Sc₂AlN (P6₃/mmc, #194) by r²SCAN -> density 3.37 g/cm³, energy above competing phases 118 meV/atom, cohesive energy 5.35 eV/atom, states at Fermi level 0.54 per eV per atom
delta′-LiAl₃ by r²SCAN -> density 2.29 g/cm³, energy above competing phases 10 meV/atom, cohesive energy 3.18 eV/atom, states at Fermi level 0.30 per eV per atom
Nb₂MoSiTe₆ (Pnma, #62) by r2SCAN+rVV10 -> density 6.89 g/cm³, energy above competing phases 7 meV/atom, cohesive energy 4.42 eV/atom
Nd₃Ni₂B₂N₃ (I4/mmm, #139) by r²SCAN -> density 7.64 g/cm³, energy above competing phases -4 meV/atom, states at Fermi level 0.36 per eV per atom
Ag₃SbSe₂S₂ (Pmn2₁, #31) by r2SCAN+rVV10 -> density 5.64 g/cm³, energy above competing phases 46 meV/atom, cohesive energy 3.11 eV/atom
OsW₂Te₄ (P-1, #2) by r²SCAN -> density 9.74 g/cm³, energy above competing phases -29 meV/atom, cohesive energy 4.87 eV/atom
Fe₄CoGa (P4/mmm, #123) by r²SCAN -> density 8.17 g/cm³, energy above competing phases 80 meV/atom, cohesive energy 4.45 eV/atom, states at Fermi level 0.54 per eV per atom
BaPbMg₃F₁₀ (C2/m, #12) by r²SCAN -> density 5.23 g/cm³, energy above competing phases 10 meV/atom, cohesive energy 4.90 eV/atom
CuFeO₂ (Pna2₁, #33) by r2SCAN+U -> density 5.29 g/cm³, energy above competing phases 135 meV/atom [experimental value: CuFeO2 (delafossite, R-3m): density 5.52 g/cm³ (calculated from cell of artificial material, X-ray density)]
Li₃Hf₂TaIr₂PtGa₂Si (Cm, #8) by r²SCAN -> density 12.24 g/cm³, energy above competing phases 4 meV/atom, cohesive energy 5.44 eV/atom
MoRuP (Pnma, #62) by r²SCAN -> density 9.36 g/cm³, energy above competing phases -40 meV/atom, cohesive energy 5.67 eV/atom, states at Fermi level 0.41 per eV per atom
CuAl₄ (P4/nmm, #129) by r²SCAN -> density 3.59 g/cm³, energy above competing phases 17 meV/atom, cohesive energy 3.76 eV/atom, states at Fermi level 0.29 per eV per atom